Calculated properties

According to optB88-vdW, Hf5Si4 in P41212 has an electronic DOS in a window of about ±0.4 eV centered on the Fermi energy of 0.513 states/eV per atom.

According to MS0, neutral sulfur on the hafnium site ($\mathrm{S_{Hf}}$) in trigonal HfZrS$_{3}$Te in P$\bar{3}$m1 (36 atoms per supercell) has an electronic DOS in a window of about ±0.4 eV centered on the Fermi energy of 0.258 states/eV per atom.

At the DFT-PBEsol level, cobalt on the copper site ($\mathrm{Co_{Cu}}$) (site 2 of 2) in triclinic MgCu$_{2}$Zn$_{10}$ in P$\bar{1}$ (sublattice concentration 1/4) shows a substitution energy E$_{sub}$ of -0.06 eV.

According to DFT (r2SCAN), antimony on the bismuth site ($\mathrm{Sb_{Bi}}$) (site 1 of 2) in a sheet of SnGeBi$_{4}$Te$_{8}$ (with 12.5% antimony) has a CBM depth below vacuum of 4.21 eV.

According to EAM (force field), the (110) surface plane of orthorhombic Ag$_{2}$Cu$_{7}$ in Immm (slab thickness = 6.3 Å) has a surface energy per unit area of 1.12 J/m².

At the DFT-PBEsol level, monoclinic MnCr$_{3}$Al$_{4}$B$_{4}$ in Cm shows a formation enthalpy of -0.38 eV/atom.

At the DFT-PBEsol level, CaLa2Pd in Pnma shows a K$_{0}$ of 36 GPa.

At the DFT (r2SCAN) level, carbon on the nitrogen site ($\mathrm{C_{N}}$) (next to 1 Mo and 5 Ta) in monoclinic Ta$_{3}$MoN$_{4}$ in P2/m (sublattice concentration 1/16) shows a length of lattice vector a of 5.001 angstrom, a unit-cell edge length b of 2.912 angstrom, a cell parameter along the c axis of 5.820 angstrom, an average bond length at the dopant site (6 nearest neighbors) of 2.213 angstrom and a relative change in volume per atom of 0.431 %.

At the SOGGA11 level, monoclinic RbCuCl$_{3}$ in C2/c shows a largest local spin magnetic moment μ$_{spin}$ of 0.543 μB.

According to DFT-PBEsol, the (10$\bar{1}$0) surface plane of trigonal ZrNb$_{2}$CN$_{2}$ in P$\bar{3}$m1 (slab thickness = 5.5 Å) has an electron work function of 4.19 eV.

According to r²SCAN+SOC, hafnium on the zirconium site ($\mathrm{Hf_{Zr}}$) in rhombohedral Zr$_{2}$ZnGa$_{3}$ in R$\bar{3}$m (sublattice concentration 1/8) has an electronic DOS in a window of about ±0.4 eV centered on the Fermi energy of 0.430 states/eV per atom.

At the DFT (r2SCAN) level, the (11$\bar{2}$0) surface plane of hexagonal FeCN$_{2}$ in P6$_{3}$/mmc (slab thickness = 4.6 Å) (remark: not the ground state; doubtful: the run may have ended in a false, metastable or unconverged electronic or spin state) shows an electronic DOS in a window of about ±0.2 eV centered on the Fermi energy of 0.221 states/eV per atom and a spin polarisation in the vicinity of the Fermi level of -100 %.

According to OFR2, tetragonal InAl$_{8}$ in I4/mmm has a calculated VBM–CBM gap of 0.00 eV.

At the vdW-DF-C09 level, a neutral iridium monovacancy ($\mathrm{V_{Ir}}$) (6-fold site) in monoclinic Y$_{3}$Ir$_{7}$B$_{2}$ in C2/m (36 atoms per supercell) shows an electronic DOS in a window of about ±0.4 eV centered on the Fermi energy of 0.714 states/eV per atom.

According to DFT-PBEsol, cadmium on the calcium site ($\mathrm{Cd_{Ca}}$) in tetragonal CaPtSiGe$_{2}$ in I4mm (sublattice concentration 1/5) has an electronic DOS in a window of about ±0.4 eV centered on the Fermi energy of 0.327 states/eV per atom.

According to DFT (LDA), the (010) surface plane of monoclinic Pb$_{4}$S$_{3}$Se in P2$_{1}$/m (slab thickness = 10.5 Å) has a CBM depth below vacuum of 4.06 eV.

According to PET-MAD-S 1.6 (machine-learned potential), hexagonal Ta$_{4}$SnC$_{2}$P in P$\bar{6}$m2 has a C44 of 91.01 GPa, a ν$_{H}$ of 0.288, a speed of sound (longitudinal, polycrystalline) of 4.652 km s⁻¹, a polycrystalline transverse sound velocity of 2.537 km s⁻¹ and an elastic-constant Debye temperature T$_{D}$ of 343.9 K.

According to r²SCAN-L, YCu2As2 in P-3m1 (remark: doubtful: it includes the strain energy of another functional's geometry) has a formation enthalpy of -0.67 eV/atom.

According to GAM, the (100) surface plane of orthorhombic BaZnO$_{2}$ in Pna2$_{1}$ (slab thickness = 6.3 Å) (remark: doubtful: it includes the strain energy of another functional's geometry) has a surface energy per unit area of 0.32 J/m².

At the DFT (r2SCAN) level, tetragonal Co$_{2}$PtNi$_{2}$ in I4/mmm shows a length of lattice vector a of 2.599 angstrom, a cell parameter along the c axis of 17.35 angstrom, a density of 12.19 g/cm³, an avg. NN distance r$_{NN}$ of 2.485 angstrom and a minimum nearest-neighbour distance of 2.453 angstrom.

According to DFT-PBEsol, tetragonal Zr$_{3}$Pd$_{4}$As$_{4}$ in I$\bar{4}$2m has an average volume per atom of 19.8 A^3/atom.

According to DFT (r2SCAN), orthorhombic SiC in Cmc2$_{1}$ (remark: doubtful) has an electron effective mass m* of 0.53 m_e. In experiments on SiC (alpha, wurtzite, P63mc), the electron mass is 0.6 m_e (300 K).

According to DFT (r2SCAN), arsenic on the carbon site ($\mathrm{As_{C}}$) (next to 1 Si) in trigonal SnSi$_{4}$C$_{3}$Ge$_{2}$ in P3m1 (sublattice concentration 1/9) has a length of lattice vector a of 3.552 angstrom, a cell parameter along the c axis of 14.86 angstrom, a mean dopant–nearest-neighbour distance of 2.308 angstrom and a relative change in volume per atom of 5.066 %.

According to SevenNet-0 (machine-learned potential), rhombohedral Hf$_{2}$Nb$_{2}$Ti$_{3}$C$_{7}$ in R$\bar{3}$m has a C44 of 179.6 GPa and a ν$_{H}$ of 0.272.